HSE06 on r²SCAN geometries predicts that O interstitial at the perfect 60° dislocation in Si (Fd-3m) (Burgers vector 1/2⟨110⟩, line along ⟨110⟩, glide plane (111), core structure: glide set, with a 5/7 ring and its core atoms paired along the line, one defect per 15.4 Å of line) (remark: the same calculation in r2SCAN missed its lab check) has an Eb to the dislocation (q = 0, Eb > 0 attractive) of 1.46 eV.